{"compound": "O atom occupying an interstitial site at the asymmetric Σ23 (5 -14 3)/(-5 -13 6) interface between bcc Mo grains misoriented by 40.5°", "system": "MLIP stability rank 36/86 (rank 1 most stable), solute coverage 0.66 atoms/nm²", "method": "r2SCAN", "shortest O-Mo contact [Å]": 1.98, "net atomic charge of the O solute from Bader analysis [e]": -1.24, "O solute Voronoi volume [Å3]": 11.3}